Computed values

With GGA-PBE, we obtain for Sc7InN8 (space group P2/m) (-1.5% biaxial strain in the (001) plane) a longest N–neighbour distance in the first coordination sphere of 2.323 Å and an ε⊥ (normal to the (001) plane) of 0.670 %. With SevenNet-l3i5 (machine-learned potential), we obtain for AlInPSb (space group P4̄m2, #115) (-3% axial strain along [100] at fixed cross-section) a lowest optical-branch frequency at the BZ center (negative for an imaginary mode) of 50.20 1/cm. Calculations on Mo₂Sn₂SSe₇ (space group P3m1, #156) with LDA yield an E_f of -0.33 eV per atom. With MACE-MPA-0 (machine-learned potential), we obtain for rock-salt GaAs (space group Fm-3m) a K0 of 74 GPa. In the lab, GaAs (cubic, F-43m) shows a bulk modulus of 75 GPa.